rev-vdW-DF2 run on Si(111) with a full monolayer of CH3 groups in on-top sites, band of the antisymmetric C-H stretch of CH3 bonded to Si (18 modes per cell), 1.2 nm² cell finished: average length of the bonds undergoing the stretching vibration = 1.101 Å
rev-vdW-DF2 run on OH-terminated α-cristobalite SiO2(101) with 4.9 single Si-OH groups per nm², band of the Hf-O stretch of OH bonded to Hf (the 3rd highest in wavenumber of 3 such; 2 modes per cell) at the reacting site before the step Hf-O-H* + HfCl4 → Hf-O-HfCl3* + HCl (earlier: HfCl4 binds at O-H and loses Cl as HCl, then H2O replaces the grafted group's Cl with OH, releasing HCl (three times)), 1.6 nm² cell finished: average length of the bonds undergoing the stretching vibration = 2.024 Å